* manganese monogermanide (MnGe) (P6/mmm), (101̄0) surface plane, film 7.2 angstroms in thickness: r²SCAN+rVV10 (remark: doubtful: it includes the strain energy of another functional's geometry) surface formation energy 1.55 J m-2
* half-Heusler TiIrAs, (110) surface plane, film 6.2 angstroms in thickness: r²SCAN+SOC surface formation energy 1.91 J m-2
* CrV2MoN4 (P3m1), (11-20) surface, 6.8 Å film: GGA-PBEsol surface formation energy 3.03 J m-2
* Y2Mo2Ge2C (C2/m), (100) surface, 9.2 Å film: DFT-LDA (remark: doubtful: it includes the strain energy of another functional's geometry) surface formation energy 2.56 J m-2
* Sc₆Ge₂PTe₃ (C2/m), (010) surface plane, film 5.9 angstroms in thickness: GGA-PBEsol surface formation energy 1.34 J m-2
* WCo₄Al (P3̄m1), (101̄0) surface plane, film 12.0 angstroms in thickness: WC (remark: doubtful: it includes the strain energy of another functional's geometry) surface formation energy 2.78 J m-2
* IrCo₂Al (P4/mmm), (110) surface plane, film 9.2 angstroms in thickness: DFT-LDA (remark: doubtful: it includes the strain energy of another functional's geometry) surface formation energy 3.50 J m-2
* TlFeBr₃ (Pnma), (010) surface plane, film 7.6 angstroms in thickness: TM (remark: doubtful: it includes the strain energy of another functional's geometry) surface formation energy 0.23 J m-2
* AuAsO₃ (C2/m), (100) surface plane, film 7.3 angstroms in thickness: r²SCAN surface formation energy 0.67 J m-2
* Ta₈Pt (Fmmm), (001) surface plane, film 6.8 angstroms in thickness: r²SCAN surface formation energy 3.02 J m-2
* YBO₂Se (Cmc2₁), (100) surface plane, film 5.6 angstroms in thickness: HSE surface formation energy 0.39 J m-2
* CaMgSi₂P₄ (I4̄), (100) surface plane, film 9.5 angstroms in thickness: optB88-vdW (remark: doubtful: it includes the strain energy of another functional's geometry) surface formation energy 1.00 J m-2